formula & symmetry & case & method & volume per atom [Å^3/atom] \\
\hline
monoclinic ordered In$_{0.75}$Al$_{0.25}$N & Pm, #6 & +1.5% biaxial strain in the (100) plane & PET-OMat-S (machine-learned potential) & 14.9 \\